DFT results

Ba12Zn11PdZr2S28 (Fmm2); HSEsol; calculated band gap Eg 1.60 eV
Br2 Cd3 Te2 (#137); r²SCAN+rVV10; calculated band gap Eg 1.56 eV
lead-tin yellow type I (Pb2SnO4) (#135), start: r²SCAN; GW (G0W0@r²SCAN); calculated band gap Eg 3.82 eV
Cs2 O3 Pb2 (#62); HSE06 hybrid DFT; calculated band gap Eg 3.32 eV
As3 Li1 Na2 Ti3 (#193); r2SCAN meta-GGA; calculated band gap Eg 0.00 eV
ZnReSiO2N2 (Cm); GGA-PBEsol; calculated band gap Eg 1.77 eV
Ru1 S1 Te1 (#14); r²SCAN+rVV10; calculated band gap Eg 0.93 eV
Ac3 La1 O9 (#2), spin-restricted; HSE06 hybrid DFT; calculated band gap Eg 4.97 eV
C4 Hf2 Nb3 Sn2 (#164); r2SCAN meta-GGA; calculated band gap Eg 0.00 eV
Ga1 O3 Ta1 (#221); HSE06 hybrid DFT; calculated band gap Eg 1.64 eV
Bi1 Cs5 O3 W1 (#36); r²SCAN+rVV10; calculated band gap Eg 0.00 eV
Bi2 O4 Pb1 (#3); HSE06 hybrid DFT; calculated band gap Eg 2.66 eV
Ag2 Al1 Ga1 O4 (#164); HSE06 hybrid DFT; calculated band gap Eg 2.42 eV
Hf1 Si2 Ta3 (#42); r2SCAN meta-GGA; calculated band gap Eg 0.00 eV
Ba3 Mo2 N2 O6 (#166); HSE06 hybrid DFT; calculated band gap Eg 4.35 eV
LiBiMg7Sn3O16 (P2); HSE06 hybrid DFT; calculated band gap Eg 3.37 eV
In4 S1 Se3 Sn1 (#205); HSE06 hybrid DFT; calculated band gap Eg 1.81 eV
Ge1 Si4 Th3 (#38); HSE06 hybrid DFT; calculated band gap Eg 0.00 eV
Fe1 Ga1 Ni1 (#216); r2SCAN meta-GGA; calculated band gap Eg 0.00 eV
Ho3 N4 O1 P1 (#140); r2SCAN meta-GGA (remark: 4f levels left out); calculated band gap Eg 2.05 eV
Ba10LaMoSn4P12 (P1); HSE06 hybrid DFT; calculated band gap Eg 0.53 eV
Cd2TaN3 (Cmc21); HSE06 hybrid DFT; calculated band gap Eg 2.23 eV
Ba1 Ca1 Mg4 N4 (#164); HSE06 hybrid DFT; calculated band gap Eg 1.80 eV
AsTeSe (C2/m); r²SCAN+rVV10; calculated band gap Eg 0.33 eV